Calculated properties

- hexagonal Sc2Zn (#194): r2SCAN average volume per atom 20.4 Å³ per atom
- rhombohedral TlBi(SO4)2 (#148): r2SCAN splitting of the top two valence bands 0.44 eV